MnSTe (space group F-43m, No. 216) (fixed ReSTe cell) was studied in DFT (r2SCAN) (remark: without LO-TO splitting), where its top zone-centre optical mode equals 458 cm⁻¹. Within DFT (r2SCAN), Sc<sub>2</sub>GaAl<sub>2</sub>N<sub>5</sub> (space group I-4m2, No. 119) (fixed In<sub>2</sub>GaAl<sub>2</sub>N<sub>5</sub> cell) (remark: without LO-TO splitting) is found to have a top zone-centre optical mode of 748 cm⁻¹. Within DFT (r2SCAN), Ca2HgZnTe4 (space group R3m) (remark: without LO-TO splitting) is found to have a top zone-centre optical mode of 231 cm⁻¹. NbRhCo<sub>2</sub> (space group P4/mmm, No. 123) was studied in SevenNet-l3i5 (machine-learned potential) (remark: without LO-TO splitting), where its top zone-centre optical mode equals 226 cm⁻¹. Within PET-OMat-S (machine-learned potential), Cu<sub>4</sub>LiI<sub>5</sub> (space group R-3m, No. 166) (remark: without LO-TO splitting) is found to have a top zone-centre optical mode of 254 cm⁻¹. TaPt<sub>3</sub>Zn<sub>2</sub> (space group P4/mmm, No. 123) (fixed VPt<sub>3</sub>Zn<sub>2</sub> cell) was studied in hybrid DFT (HSE06) (remark: without LO-TO splitting), where its top zone-centre optical mode equals 232 cm⁻¹. Be<sub>2</sub>CdZn<sub>2</sub>S<sub>5</sub> (space group R3m, No. 160) was studied in hybrid DFT (HSE06) (remark: without LO-TO splitting), where its top zone-centre optical mode equals 640 cm⁻¹. Within DFT-PBEsol, MgCdSSe (space group R3m, No. 160) (biaxially strained by -2.25% in the (0001) plane) (remark: without LO-TO splitting) is found to have a top zone-centre optical mode of 328 cm⁻¹.